Compound	Space group	System	Functional	Remark	Result
interstitial Ag in amorphous Ta2O5	-	Fermi level at mid-gap	DFT (r2SCAN)	not checked against measurements; a learned potential made the glass	most stable charge state 1 e
interstitial metal impurity, Ge, in hydrogenated amorphous Si with 10 at.% H	-	Fermi level at mid-gap	PBEsol on r2SCAN geometries	not checked against measurements; a learned potential made the glass; no lower charge was tried	most stable charge state 0.00 e
AlAs	F-43m	Zn on Al's site at the Al core of the 30° Shockley partial, Burgers vector 1/6⟨112⟩, line along ⟨110⟩, glide plane (111), core structure: glide set, with its core atoms paired along the line, one defect per 16.1 Å of line	HSE06 on r2SCAN geometries	not checked against measurements	most stable charge state (at the core, Fermi level at mid-gap) 1 e; most stable charge state (in the bulk, Fermi level at mid-gap) -1 e; transition level above the bulk valence band (0/-1, in the bulk) 0.12 eV
GaAs	F-43m	V_As at the Ga core of the perfect 60° dislocation, Burgers vector 1/2⟨110⟩, line along ⟨110⟩, glide plane (111), core structure: glide set, with a 5/7 ring and a single period, one defect per 16.0 Å of line	HSE06 on r2SCAN geometries	not checked against measurements	most stable charge state (at the core, Fermi level at mid-gap) -1 e; most stable charge state (in the bulk, Fermi level at mid-gap) 1 e; transition level above the bulk valence band (+3/+1, in the bulk) 0.08 eV; transition level above the bulk valence band (+1/-1, in the bulk) 0.80 eV; transition level above the bulk valence band (-1/-3, in the bulk) 1.13 eV
a-SiO2 (1 OH : 6 Si) with a single Ga interstitial	-	Fermi level at mid-gap	DD-PBE0 on r2SCAN geometries	not checked against measurements; the glass is a bond-switching model	most stable charge state 1 e
SiC	F-43m	tantalum on the silicon site at the undissociated screw dislocation, Burgers vector 1/2⟨110⟩, line along ⟨110⟩, core structure: glide set, reconstructed with a double period, one defect per 12.3 Å of line	HSE06 on r2SCAN geometries	not checked against measurements	most stable charge state (at the core, Fermi level at mid-gap) 1 e; most stable charge state (in the bulk, Fermi level at mid-gap) 1 e; transition level above the bulk valence band (+1/0, at the core) 1.98 eV
an extra Ag atom in organosilicate glass (SiCOH) with one methyl group to each Si	-	Fermi level at mid-gap	r2SCAN+rVV10 on r2SCAN geometries	not checked against measurements; the glass is a bond-switching model	most stable charge state 1 e
an extra W atom in hydrogenated amorphous silicon carbide (SiC:H) with 42% H	-	Fermi level at mid-gap	HSE06 on r2SCAN geometries	not checked against measurements; the glass is a bond-switching model; no lower charge was tried	most stable charge state 0.00 e
AlN	P63mc	C substituting for N at an undissociated basal screw dislocation, Burgers vector 1/3⟨11-20⟩, line along ⟨11-20⟩, core structure: shuffle set, in the middle of a six-membered ring, one defect per 12.4 Å of line	HSE06 on r2SCAN geometries	not checked against measurements	most stable charge state (at the core, Fermi level at mid-gap) -1 e; most stable charge state (in the bulk, Fermi level at mid-gap) -1 e; transition level above the bulk valence band (+3/+2, at the core) 1.17 eV; transition level above the bulk valence band (+2/0, at the core) 1.60 eV; transition level above the bulk valence band (0/-1, at the core) 2.33 eV; transition level above the bulk valence band (+1/0, in the bulk) 0.70 eV
interstitial Mn in amorphous Al2O3	-	Fermi level at mid-gap	HSE06 on r2SCAN geometries	not checked against measurements; a learned potential made the glass	most stable charge state 2 e
GaN	P63mc	zinc on the gallium sublattice at a threading edge dislocation with b = 1/3⟨11-20⟩, Burgers vector 1/3⟨11-20⟩, line along [0001], glide plane (1-100), core structure: 5/7 ring, one defect per 10.4 Å of line	HSE06 on r2SCAN geometries	not checked against measurements	most stable charge state (at the core, Fermi level 51% of the way up the gap) 1 e; most stable charge state (in the bulk, Fermi level 51% of the way up the gap) -1 e; transition level above the bulk valence band (+1/-1, at the core) 2.03 eV; transition level above the bulk valence band (0/-1, in the bulk) 0.27 eV
interstitial Ca in amorphous Zn2SiO4	-	Fermi level at mid-gap	DFT (r2SCAN)	not checked against measurements; a learned potential made the glass	most stable charge state 2 e
BP	F-43m	In_B at the B core of the 30° Shockley partial dislocation, Burgers vector 1/6⟨112⟩, line along ⟨110⟩, glide plane (111), core structure: glide set, with its core atoms paired along the line, one defect per 12.8 Å of line	HSE06 on r2SCAN geometries	not checked against measurements	most stable charge state (at the core, Fermi level at mid-gap) 0.00 e; most stable charge state (in the bulk, Fermi level at mid-gap) 0.00 e; transition level above the bulk valence band (+2/0, at the core) 0.27 eV
an extra La atom in amorphous SnO2	-	Fermi level at mid-gap	PBEsol on r2SCAN geometries	not checked against measurements; a learned potential made the glass	most stable charge state 3 e
interstitial Ag in amorphous HfSiO4	-	Fermi level at mid-gap	r2SCAN+rVV10 on r2SCAN geometries	not checked against measurements; a learned potential made the glass	most stable charge state 1 e
one Cs interstitial in porous carbon-doped oxide (SiCOH) with a methyl-to-Si ratio of 2/3	-	Fermi level at mid-gap	DD-PBE0 on r2SCAN geometries	not checked against measurements; the glass is a bond-switching model	most stable charge state 1 e
CdTe	F-43m	interstitial Ag at the Te core of the Frank partial of interstitial type, Burgers vector 1/3⟨111⟩, line along ⟨110⟩, fault plane (111), lowest core structure found, one defect per 18.5 Å of line	HSE06 on r2SCAN geometries	not checked against measurements	most stable charge state (at the core, Fermi level at mid-gap) 1 e; most stable charge state (in the bulk, Fermi level at mid-gap) 1 e
a-SiO2 (1 OH : 6 Si) with a single Co interstitial	-	Fermi level at mid-gap	PBEsol on r2SCAN geometries	not checked against measurements; the glass is a bond-switching model	most stable charge state 1 e
Ta-atom interstitial in amorphous SiCN:H film material with hydrogen concentration of 39 at.%	-	Fermi level at mid-gap	HSE06 on r2SCAN geometries	not checked against measurements; the glass is a bond-switching model; no lower charge was tried	most stable charge state 1 e
interstitial Ba in amorphous La2O3	-	Fermi level at mid-gap	r2SCAN+rVV10 on r2SCAN geometries	not checked against measurements; a learned potential made the glass	most stable charge state 2 e
Si	Fd-3m	tungsten on the silicon site at the undissociated screw dislocation, Burgers vector 1/2⟨110⟩, line along ⟨110⟩, core structure: glide set, reconstructed with a double period, one defect per 15.4 Å of line	HSE06 on r2SCAN geometries	not checked against measurements	most stable charge state (at the core, Fermi level at mid-gap) 0.00 e; most stable charge state (in the bulk, Fermi level at mid-gap) 0.00 e; transition level above the bulk valence band (0/-1, at the core) 0.91 eV; transition level above the bulk valence band (0/-1, in the bulk) 1.11 eV
extra germanium atom in phosphosilicate glass with a 1:8 P-to-Si ratio	-	Fermi level at mid-gap	DD-PBE0 on r2SCAN geometries	not checked against measurements; the glass is a bond-switching model; no lower charge was tried	most stable charge state 2 e
interstitial Rh in amorphous Ta3N5	-	Fermi level at mid-gap	r2SCAN+rVV10 on r2SCAN geometries	not checked against measurements; a learned potential made the glass	most stable charge state 3 e